Calculated properties

We ran r²SCAN with semicore states on an O atom (bonded to 1 In and 3 Zn at 1.92 to 2.22 Å) in InGaZnO4 with an amorphous structure (defect-free, quenched sample 8) (remark: such values missed their lab check; a learned potential made the glass; the sign means little, as η is near 1) and found that its ¹⁷O NMR quadrupolar coupling parameter C_Q is -2.50 MHz.